DFT results

Formula	Symmetry	Case	Theory	Electron band mass [m0]
KLiH2Se2	P-4m2, No. 115	-	r2SCAN	0.41
WMoO6	Pmn21	+2% biaxial strain in the (010) plane, other dimensions held	rev-vdW-DF2	1.00
BaSrZr2O6	P4/mmm	-	TPSS	0.50
Li5F3Cl2	R-3m, No. 166	-	r2SCAN	0.74